Computed values

MACE-MPA-0 (machine-learned potential) gives a neutral vacant Al site (Va(Al)) (site 2 of 3) in Al₃InO₆ [R3] (40-atom cell, chemical potentials of the pure elements) an energy of formation of 10.56 eV.
PBE gives a CoNiPt(010) slab [Imm2] (5.4 Å thick) a mean nearest-neighbour (NN) spacing of 2.514 angstrom, a film thickness t from the outermost nuclear positions of 3.661 angstrom and a minimum atomic pair distance r_min of 2.494 angstrom.